DFT results

According to HSE06@PBE, spinel magnesium gallate (No. 227) (under 6 GPa) has a calculated smallest direct gap of 5.297 eV.

According to PBE, InAuTe (No. 194) (remark: doubtful: it relaxed to a cell whose proportions differ from the given one's by over 8%) has a volume of 30 Å³ per atom.